Calculated properties

When MgHfAgTl intermetallic [F-43m] is calculated with LDA, the DOS(E_F) is 0.340 states/eV per atom and the Fermi velocity averaged over the Fermi surface is 5.411 10⁵ m/s.